{"formula": "cubic Y2O3", "sg": "Ia-3", "case": "antimony-on-yttrium substitution, at the Y site with 6 O neighbors (average distance 2.28 Å), spin moment 0 μB in the 0 charge state and 1 μB in the -1 charge state, with the 0 charge state in a metastable structure", "xc": "HISS", "remark": "one charge is never the lowest (negative U)", "configuration-coordinate difference ΔQ between the q = 0 and q = -1 equilibrium geometries [amu^½ Å]": 6.10, "maximum atomic displacement between charge states 0 and -1 [Å]": 0.72}
{"formula": "GaN", "case": "calcium–cadmium defect pair (Ca_Ga–Cd_Ga), total spin moment of 0 μB in the 0 charge state and 1 μB in the -1 charge state", "xc": "HISS", "remark": "the spin is unsure; may be a broken-symmetry spin state", "configuration-coordinate difference ΔQ between the q = 0 and q = -1 equilibrium geometries [amu^½ Å]": 2.11, "maximum atomic displacement between charge states 0 and -1 [Å]": 0.15}
{"formula": "InGaZnO4", "sg": "P2/m", "case": "Ga on Zn's site next to W on In's site, with its cations ordered, on the In site with 6 O neighbours at a mean 2.19 Å, net spin 1 μB at charge +3 and 2 μB at charge +2", "xc": "DD-r2SCAN", "remark": "the pair isn't bound at some charges", "configuration-coordinate difference ΔQ between the q = +3 and q = +2 equilibrium geometries [amu^½ Å]": 2.01, "maximum atomic displacement between charge states +3 and +2 [Å]": 0.15}
{"formula": "interstitial-type O defect near the boundary of non-crystalline HfO2 on non-crystalline Al2O3", "case": "charge-dependent bonding (+2: 3 Hf + 1 O, -2: 4 Hf), 5.8 Å within a-HfO2 from interface 1", "xc": "HSE", "remark": "one site in one model; a metastable level; this method missed its lab check; includes rebonding", "configuration-coordinate difference ΔQ between the +2 and +1 charge states [amu^½ Å]": 19.3}
{"formula": "4H-SiC", "sg": "P6_3mc", "case": "sulfur–vacancy defect pair (S_C–Vac_Si), hk pair with h on the Si sublattice and k on the C sublattice, net magnetic moment 1 μB when the charge is +1 and 2 μB when it is 0", "xc": "HSE", "remark": "the spin is unsure; may be a broken-symmetry spin state", "configuration-coordinate difference ΔQ between the q = +1 and q = 0 equilibrium geometries [amu^½ Å]": 0.87, "maximum atomic displacement between charge states +1 and 0 [Å]": 0.12}
{"formula": "zinc blende Si0.5Ge0.5", "case": "gold-on-silicon substitution, alloy with ordered site occupancy, spin-only moment 2 μ_B at charge state +1, 1 μ_B at charge state 0", "xc": "HISS", "remark": "the spin is unsure", "configuration-coordinate difference ΔQ between the q = +1 and q = 0 equilibrium geometries [amu^½ Å]": 3.70, "maximum atomic displacement between charge states +1 and 0 [Å]": 0.18}
{"formula": "alpha-Al2O3", "sg": "R-3c", "case": "beryllium-on-aluminum substitution, total spin moment of 2 μB in the +1 charge state and 1 μB in the 0 charge state", "xc": "HSE", "configuration-coordinate difference ΔQ between the q = +1 and q = 0 equilibrium geometries [amu^½ Å]": 1.49, "maximum atomic displacement between charge states +1 and 0 [Å]": 0.14}
{"formula": "H_i in the interface region of Al2O3 on As-terminated GaAs(001)", "case": "4.4 Å into the amorphous Al2O3 from interface 1, the upper As-terminated (001) face of GaAs against Al2O3, bonded to 1 O at charge +1, bonded to 1 Al at charge -1", "xc": "HSE", "remark": "one site in one model; its depth differs with its charge; this method missed its lab check; includes rebonding", "configuration-coordinate difference ΔQ between the +1 and -1 charge states [amu^½ Å]": 11.8}
{"formula": "baddeleyite-type HfO2", "case": "iron interstitial, total spin moment of 3 μB in the +1 charge state and 2 μB in the 0 charge state", "xc": "HISS", "configuration-coordinate difference ΔQ between the q = +1 and q = 0 equilibrium geometries [amu^½ Å]": 8.59, "maximum atomic displacement between charge states +1 and 0 [Å]": 1.05}
{"formula": "Si", "case": "gold–bismuth defect pair (Au_Si–Bi_Si), N↑ − N↓ equivalent to 3 μB at q = +1 and 2 μB at q = 0, higher-lying local minimum at q = 0", "xc": "DD-r2SCAN", "remark": "the spin is unsure", "configuration-coordinate difference ΔQ between the q = +1 and q = 0 equilibrium geometries [amu^½ Å]": 2.01, "maximum atomic displacement between charge states +1 and 0 [Å]": 0.09}
{"formula": "bixbyite In2O3", "sg": "Ia-3", "case": "Os on In's site, on the In site with 6 O neighbours at a mean 2.18 Å, net spin 2 μB at charge +3 and 3 μB at charge +2, in a metastable form at charge +3", "xc": "DD-r2SCAN", "configuration-coordinate difference ΔQ between the q = +3 and q = +2 equilibrium geometries [amu^½ Å]": 1.93, "maximum atomic displacement between charge states +3 and +2 [Å]": 0.12}
{"formula": "wurtzite AlN", "sg": "P63mc", "case": "Ti on Al's site next to interstitial H, net spin 0 μB at charge +2 and 1 μB at charge +1, in a metastable form at charge +1", "xc": "r²SCAN", "remark": "one charge is never the lowest (negative U); the pair isn't bound at some charges", "configuration-coordinate difference ΔQ between the q = +2 and q = +1 equilibrium geometries [amu^½ Å]": 1.13, "maximum atomic displacement between charge states +2 and +1 [Å]": 0.11}